DFT results

According to HSE06 on r²SCAN geometries, an O atom (bonded to 2 In, 1 Ga and 1 Zn; to 2 In and 1 Ga without the defect; 2.48 Å from the defect) at an O vacancy holding two H (charge 0; as two H on metals; the missing O was bonded to 1 In, 1 Ga and 1 Zn; nearest metals Ga at 1.7 Å, Zn at 2.1 Å, In at 2.2 Å, Zn at 3.4 Å and Ga at 3.5 Å) in amorphous indium gallium zinc oxide with an atomic ratio of In:Ga:Zn = 2:1:2 (remark: such values missed their lab check; a learned potential made the glass) has a quadrupole coupling C_Q of ¹⁷O of 3.09 MHz.